First-principles data

## Pt2Ni (P-3m1), (0001) surface plane, d_slab = 19.4 Å
DFT (PBE) results
magnetization M: 0.50 μB/atom